Calculated properties

PBE gives Co2SnSi (No. 44) ((100) plane strained biaxially by -3%) a longest distance from Sn to its first shell of neighbours of 2.656 Å and a strain normal to the (100) plane of 2.424 %.
rVV10 predicts that Sn2SSe (No. 38) (0.5 GPa) has a longest distance from Sn to its first shell of neighbours of 3.010 Å and a change in volume of -1.417 %.
PBEsol predicts that Zn2HfSnO6 (No. 14) ((010) plane strained biaxially by +1.5%) has a longest distance from Sn to its first shell of neighbours of 2.150 Å and a strain normal to the (010) plane of -1.200 %.
r²SCAN predicts that Sn2Si4CGe5 (No. 8) (2 GPa) has a longest distance from Sn to its first shell of neighbours of 2.256 Å and a change in volume of -2.384 %.
PBE gives Ca2SnTeO6 (No. 12) ((001) plane strained biaxially by +1%) a longest distance from Sn to its first shell of neighbours of 2.136 Å and a strain normal to the (001) plane of -0.883 %.
r²SCAN predicts that SnGa4Se7 (No. 7) (-1% [001] uniaxial strain) has a longest distance from Sn to its first shell of neighbours of 3.090 Å and a mean transverse strain of 0.216 %.
rev-vdW-DF2 gives Sn2PI (No. 26) a longest distance from Sn to its first shell of neighbours of 2.670 Å.
PBEsol gives Al2SnO5 (Cmcm) (-0.8% biaxial strain in the (001) plane) a longest distance from Sn to its first shell of neighbours of 2.212 Å and a strain normal to the (001) plane of 0.794 %.
r²SCAN predicts that Pb3GeSn2 (No. 44) ((010) plane strained biaxially by +1.5%) has a longest distance from Sn to its first shell of neighbours of 2.944 Å and a strain normal to the (010) plane of -1.010 %.
r²SCAN gives SnSi2Ge3 (No. 44) a longest distance from Sn to its first shell of neighbours of 2.644 Å.
PBE gives AuCu3Sn4 (No. 10) (3 GPa) a longest distance from Sn to its first shell of neighbours of 2.832 Å and a change in volume of -3.582 %.
PBEsol predicts that PtSn4 (No. 68) ((001) plane strained biaxially by -1%) has a longest distance from Sn to its first shell of neighbours of 2.994 Å and a strain normal to the (001) plane of 0.697 %.